Simulation summary

intermetallic VW4(215) surface [I4/mmm] by DFT (r2SCAN) => electron work function 4.21 eV
intermetallic Hf2TaW3(21-30) surface [P63/mmc] by DFT (r2SCAN) => electron work function 3.88 eV